Computed values

An O atom (bonded to 1 In, 1 Ga and 2 Zn; 3.04 Å from the defect) at an O vacancy (charge 0; the missing O was bonded to 1 In and 3 Zn; nearest metals Zn at 1.7 Å, Zn at 1.9 Å, In at 2.0 Å, Zn at 2.5 Å and Ga at 3.5 Å) in glassy InGaZnO4 was studied in LAK on r²SCAN geometries (remark: such values missed their lab check; a learned potential made the glass; it may ionize in a larger cell), where its oxygen-17 quadrupolar coupling C_Q equals -2.56 MHz.